Calculated properties

Task: estimate the vdW-DF2 result for antiperovskite Sr3SnO (Pm-3m).
Answer: volume 29.0 Å³/atom